{"formula": "BaSr(TeO3)2", "sg": "P1", "xc": "r²SCAN", "net magnetic moment [μB/atom]": 0.00}
{"formula": "Fe-Cu-Al compound FeCuAl3", "sg": "P3m1", "xc": "r²SCAN", "net magnetic moment [μB/atom]": 0.29}